Simulation summary

At the LAK on r2SCAN geometries level, an O atom (bonded to 2 In and 1 Ga; 2.90 Å from the defect) at an O vacancy holding two H (charge 0; as two H on metals; the missing O was bonded to 1 In and 2 Ga; nearest metals Ga at 2.1 Å, In at 2.1 Å, Ga at 2.4 Å, Ga at 3.2 Å and In at 3.7 Å) in amorphous In-Ga-Zn-O (In:Ga:Zn = 3:2:1) (remark: such values missed their lab check; a learned potential made the glass) shows a quadrupole coupling C_Q of ¹⁷O of 3.61 MHz.
According to r²SCAN, an O atom (bonded to 2 In and 2 Ga; 3.42 Å from the defect) at interstitial H (charge -1; as a hydroxyl; nearest metals In at 2.4 Å, In at 2.5 Å, In at 2.5 Å, In at 2.9 Å and Ga at 3.2 Å) in amorphous In-Ga-O with In:Ga = 2:1 (remark: such values missed their lab check; a learned potential made the glass; it may ionize in a larger cell; metals trap two of the electrons, and in HSE06 such forms are almost never as stable as charge +1; includes a lasting rearrangement of the glass) has a quadrupole coupling C_Q of ¹⁷O of -2.17 MHz and a field-gradient asymmetry η of 0.21.
According to HSE06 on r2SCAN geometries, an O atom (bonded to 2 In, 1 Ga and 1 Zn; to 1 In, 1 Ga and 1 Zn without the defect; 2.54 Å from the defect) at an O vacancy holding two H (charge 0; as two H on metals; the missing O was bonded to 1 In and 2 Zn; nearest metals Zn at 2.0 Å, In at 2.0 Å, Zn at 2.3 Å, In at 3.2 Å and Ga at 3.5 Å) in amorphous In-Ga-Zn-O (In:Ga:Zn = 3:1:2) (remark: such values missed their lab check; a learned potential made the glass) has a quadrupole coupling C_Q of ¹⁷O of 3.97 MHz.
At the LAK on r2SCAN geometries level, an O atom (bonded to 1 Ga and 2 Zn; 3.02 Å from the defect) at an O vacancy holding one H (charge -1; as H on metal; the missing O was bonded to 4 Zn; nearest metals Zn at 1.6 Å, Zn at 1.7 Å, Zn at 1.7 Å, Zn at 2.2 Å and Zn at 3.5 Å) in amorphous Ga-Zn-O with Ga:Zn = 1:5 (remark: such values missed their lab check; a learned potential made the glass; metals trap two of the electrons, and in HSE06 such forms are almost never as stable as charge +1; the sign means little, as η is near 1) shows a quadrupole coupling C_Q of ¹⁷O of -3.19 MHz.
At the HSE06 on r2SCAN geometries level, an O atom (bonded to 1 In and 2 Ga at 1.82 to 2.17 Å) in amorphous In-Ga-Zn-O (In:Ga:Zn = 2:3:1) (defect-free, quenched sample 8) (remark: such values missed their lab check; a learned potential made the glass) shows a quadrupole coupling C_Q of ¹⁷O of 5.03 MHz.
According to HSE06 on r2SCAN geometries, an O atom (bonded to 4 Zn; 3.33 Å from the defect) at interstitial H (charge +1; as a hydroxyl; nearest metals Zn at 2.4 Å, Zn at 2.5 Å, Zn at 2.6 Å, Zn at 3.2 Å and Zn at 3.2 Å) in amorphous Ga-Zn-O with Ga:Zn = 1:2 (remark: such values missed their lab check; a learned potential made the glass; the sign means little, as η is near 1) has a quadrupole coupling C_Q of ¹⁷O of -2.70 MHz.
According to r²SCAN, an O atom (bonded to 4 In; 2.76 Å from the defect) at an O vacancy with one H 2.4 Å away (charge -1; as H on metal; the missing O was bonded to 1 In and 2 Zn; the metals nearest to the vacant site are Zn at 1.5 Å, Zn at 1.6 Å, In at 2.4 Å, Zn at 2.8 Å and Zn at 2.9 Å) in amorphous In-Ga-Zn-O (In:Ga:Zn = 5:1:6) (remark: such values missed their lab check; a learned potential made the glass; it may ionize in a larger cell; metals trap two of the electrons, and in HSE06 such forms are almost never as stable as charge +1) has a quadrupole coupling C_Q of ¹⁷O of -1.72 MHz and a field-gradient asymmetry η of 0.38.
At the LAK on r2SCAN geometries level, an O atom (bonded to 2 Ga and 2 Zn; 2.92 Å from the defect) at an O vacancy holding one H (charge -1; as H on metal; the missing O was bonded to 3 Ga; nearest metals Ga at 1.7 Å, Ga at 1.8 Å, Ga at 2.2 Å, Zn at 2.9 Å and Ga at 3.1 Å) in amorphous Ga-Zn-O with Ga:Zn = 2:1 (remark: such values missed their lab check; a learned potential made the glass; metals trap two of the electrons) shows a quadrupole coupling C_Q of ¹⁷O of 3.02 MHz.
At the HSE06 on r2SCAN geometries level, an O atom (bonded to 3 In and 1 Zn; 3.25 Å from the defect) at an O vacancy with one H 3.9 Å away (charge -1; as H on metal; the missing O was bonded to 2 In and 1 Zn; the metals nearest to the vacant site are Ga at 1.1 Å, Zn at 1.8 Å, Zn at 2.0 Å, In at 3.3 Å and Zn at 3.4 Å) in amorphous In-Ga-Zn-O (In:Ga:Zn = 3:1:1) (remark: such values missed their lab check; a learned potential made the glass; it may ionize in a larger cell; metals trap two of the electrons, and in HSE06 such forms are almost never as stable as charge +1; the sign means little, as η is near 1) shows a quadrupole coupling C_Q of ¹⁷O of 1.23 MHz.
At the LAK on r2SCAN geometries level, an O atom (bonded to 1 In and 2 Ga; 3.24 Å from the defect) at interstitial H (charge -1; as H on metal; nearest metals Ga at 1.8 Å, In at 2.0 Å, In at 2.7 Å, Ga at 3.2 Å and In at 3.4 Å) in amorphous In-Ga oxide (In:Ga = 1:2) (remark: such values missed their lab check; a learned potential made the glass; usually not the lowest form at this charge) shows a quadrupole coupling C_Q of ¹⁷O of -4.98 MHz.
At the HSE06 on r2SCAN geometries level, an O atom (bonded to 1 In and 3 Zn; 3.32 Å from the defect) at interstitial H (charge +1; as a hydroxyl; nearest metals Ga at 2.5 Å, In at 2.5 Å, Ga at 2.8 Å, Zn at 2.9 Å and In at 2.9 Å) in amorphous In-Ga-Zn-O (In:Ga:Zn = 2:1:3) (remark: such values missed their lab check; a learned potential made the glass) shows a quadrupole coupling C_Q of ¹⁷O of 1.56 MHz.
According to r²SCAN, an O atom (bonded to 2 Ga and 1 Zn; 3.96 Å from the defect) at interstitial H (charge +1; as a hydroxyl; nearest metals Ga at 2.4 Å, Zn at 2.6 Å, Ga at 2.7 Å, Zn at 2.9 Å and Ga at 3.1 Å) in amorphous Ga-Zn oxide (Ga:Zn = 1:1) (remark: such values missed their lab check; a learned potential made the glass) has a quadrupole coupling C_Q of ¹⁷O of 4.77 MHz and a field-gradient asymmetry η of 0.69.
According to HSE06 on r2SCAN geometries, an O atom (bonded to 2 In and 1 Ga; to 1 In and 2 Ga without the defect; 3.84 Å from the defect) at an O vacancy holding one H (charge -1; as H on metal; the missing O was bonded to 3 In and 1 Ga; nearest metals Ga at 1.9 Å, In at 2.4 Å, In at 2.6 Å, In at 2.7 Å and In at 3.1 Å) in amorphous In-Ga-O with In:Ga = 1:1 (remark: such values missed their lab check; a learned potential made the glass; it may ionize in a larger cell; metals trap two of the electrons, and in HSE06 such forms are almost never as stable as charge +1; includes a lasting rearrangement of the glass) has a quadrupole coupling C_Q of ¹⁷O of 5.13 MHz.
At the HSE06 on r2SCAN geometries level, an O atom (bonded to 3 Ga at 1.84 to 1.99 Å) in amorphous Ga-Zn-O with Ga:Zn = 5:1 (defect-free, quenched sample 4) (remark: such values missed their lab check; a learned potential made the glass) shows a quadrupole coupling C_Q of ¹⁷O of 5.55 MHz.
According to r²SCAN, an O atom (bonded to 1 In and 2 Ga; 2.86 Å from the defect) at an O vacancy (charge 0; the missing O was bonded to 3 Ga; nearest metals Ga at 1.9 Å, Ga at 2.2 Å, Ga at 2.4 Å, Ga at 2.6 Å and Ga at 3.9 Å) in amorphous In-Ga oxide (In:Ga = 1:5) (remark: such values missed their lab check; a learned potential made the glass; the sign means little, as η is near 1) has a quadrupole coupling C_Q of ¹⁷O of 5.73 MHz and a field-gradient asymmetry η of 0.91.
According to r²SCAN, an O atom (neighbours Ga at 1.86 Å (which has 4 O), In at 2.06 Å (6 O), In at 2.17 Å (6 O); 3.73 Å from the defect) at an O vacancy with one H 4.1 Å away (charge -1; as H on metal; the missing O was bonded to 3 In and 1 Ga; the metals nearest to the vacant site are In at 1.6 Å, In at 1.7 Å, In at 2.5 Å, In at 3.3 Å and In at 3.4 Å) in amorphous In-Ga-Zn-O (In:Ga:Zn = 4:1:1) (remark: such values missed their lab check; a learned potential made the glass; it may ionize in a larger cell; metals trap two of the electrons, and in HSE06 such forms are almost never as stable as charge +1) has a quadrupole coupling C_Q of ¹⁷O of 4.48 MHz and a field-gradient asymmetry η of 0.33.